Computed values

Compound & Method & Remark & Result \\
\hline
Fm$\bar{3}$m TaC(100)/Cmcm TaB(010) stack & r2SCAN+rVV10 & - & work of separation W$_{sep}$ 6.38 J m⁻²; shortest interatomic distance across the interface 2.10 Å; contact potential difference (CPD) -0.690 eV \\
Pm$\bar{3}$m MgAg(100)/Fm$\bar{3}$m ZrN(100) stack & r2SCAN+rVV10 & - & work of separation W$_{sep}$ 2.15 J m⁻²; shortest interatomic distance across the interface 2.18 Å; contact potential difference (CPD) 1.31 eV \\
P$\bar{3}$m1 MgBr$_2$(0001)/R$\bar{3}$m Sr$_2$NI(0001) stack & r2SCAN+rVV10 & - & work of separation W$_{sep}$ 0.123 J m⁻²; shortest interatomic distance across the interface 3.97 Å; interface dipole 0.0638 eV \\
Fm$\bar{3}$m LiH(100)/C2/m Al$_2$O$_3$(100) stack & r2SCAN+rVV10 & - & work of separation W$_{sep}$ 1.37 J m⁻²; shortest interatomic distance across the interface 1.89 Å; interface dipole -0.755 eV \\
Pm$\bar{3}$m KZnF$_3$(110)/P6$_3$mc InN(11$\bar{2}$0) stack & r2SCAN+rVV10 & - & work of separation W$_{sep}$ 1.17 J m⁻²; shortest interatomic distance across the interface 1.93 Å; interface dipole 0.735 eV \\
Fd$\bar{3}$m HfMo$_2$(100)/Cmc2$_1$ SrBi$_2$Ta$_2$O$_9$(100) stack & r2SCAN+rVV10 & this method failed a lab check: work of separation & work of separation W$_{sep}$ 4.99 J m⁻² \\
Fm$\bar{3}$m Li$_2$S(111)/F$\bar{4}$3m CdS(111)B stack, fit 3 & r2SCAN+rVV10 & - & work of separation W$_{sep}$ 0.854 J m⁻²; shortest interatomic distance across the interface 2.34 Å; interface dipole -1.12 eV \\
P-6m2 WC(10-10) on Pnma IrGe(001) & r2SCAN+rVV10 & - & work of separation W$_{sep}$ 3.12 J m⁻²; shortest interatomic distance across the interface 1.92 Å; contact potential difference (CPD) 0.679 eV \\
P21 HfZrO4(001) [ferroelectric hafnia (100)] on Pmc21 ScAlN2(010) [wurtzite (10-10)] & r2SCAN+rVV10 & - & work of separation W$_{sep}$ 2.08 J m⁻²; shortest interatomic distance across the interface 2.06 Å; interface dipole 1.91 eV \\
Pnma Sr2Si(100) on Pnma YFeO3(110) & r2SCAN+rVV10 & - & work of separation W$_{sep}$ 1.89 J m⁻²; shortest interatomic distance across the interface 2.32 Å; interface dipole -0.901 eV \\
Im$\bar{3}$m V(110)/P6$_3$mc GaN(10$\bar{1}$0) stack & r2SCAN+rVV10 & this method failed a lab check: work of separation & work of separation W$_{sep}$ 3.46 J m⁻² \\
P-31m BaSb2O6(10-11) on F-43m CdTe(110) & r2SCAN+rVV10 & - & work of separation W$_{sep}$ 0.364 J m⁻²; shortest interatomic distance across the interface 2.24 Å; interface dipole 0.103 eV \\
Fm$\bar{3}$m NaCl(100)/F$\bar{4}$3m ZnTe(100) stack & r2SCAN+rVV10 & - & work of separation W$_{sep}$ 0.238 J m⁻²; shortest interatomic distance across the interface 2.59 Å; interface dipole -1.35 eV \\
Fm-3m TiN(100) on P213 ZrOS(100) & r2SCAN+rVV10 & this method failed a lab check: work of separation & work of separation W$_{sep}$ 1.81 J m⁻² \\
P6$_3$/mmc Ti(0001)/P$\bar{6}$m2 TaN(10$\bar{1}$1) stack, fit 2 & r2SCAN+rVV10 & - & work of separation W$_{sep}$ 4.48 J m⁻²; shortest interatomic distance across the interface 2.24 Å; contact potential difference (CPD) 0.414 eV \\
P6$_3$/mmc Co(0001)/I$\bar{4}$2d SiO$_2$(101) stack & r2SCAN+rVV10 & this method failed a lab check: work of separation & work of separation W$_{sep}$ 1.11 J m⁻² \\